Simulation summary

MgO (magnesia), (001) face, 6.3-Å-thick slab by vdW-DF-cx => electron affinity χ 1.38 eV; vs measured: MgO (Fm-3m): electron affinity = 1 eV
Ag5Cl3Br2 [Immm] by PBEsol => calculated lowest direct band-gap energy E_dir 0.729 eV
B1 calcium sulphide (001), 8.5-Å-thick slab by PBE => calculated band gap 2.57 eV; vs measured: bulk CaS (cubic, Fm-3m): band gap = 4.52 eV (single crystal, indirect, optical absorption)
ordered Zr0.2Ti0.8N [No. 12], neutral missing Ti atom (site 1 of 2), cell size N_atoms = 30 by r2SCAN => near-Fermi-level density of states (DOS, window half-width ≈ 0.4 eV) 0.297 states/eV per atom
GeSi3C3Sn [No. 6], B substituting for C (site 1 of 6), 16.7% B-doped by PBE => near-Fermi-level density of states (DOS, window half-width ≈ 0.4 eV) 0.074 states/eV per atom
Hf2TiN3 (110) [No. 139], 8.9-Å-thick slab by PBE => calculated band gap 0.00 eV
KPb2 [No. 227] by r2SCAN => E_form -0.24 eV per atom
BeSnAs2 (11-20) [No. 160], 8.0-Å-thick slab by PBE => surface formation energy 0.58 J/m²
Al3AsSb2 [No. 156] by LDA => calculated width of the largest electronic gap close to E_F 0.423 eV, calculated energy gap between occupied and unoccupied states 0.423 eV
spinel magnesium indate by PBEsol => E_form -1.93 eV per atom
LaB2O4Cl [P-1], N substituting for O (site 3 of 4), 1 in 16 by PBEsol => total spin magnetic moment of the cell 0.999 μB, highest spin moment of any atom 0.543 μB
SrInAs [No. 156], Na substituting for Sr, 16.7% Na-doped by BLYP+D3 (remark: doubtful) => total spin magnetic moment of the cell 0.000 μB, highest spin moment of any atom 0.000 μB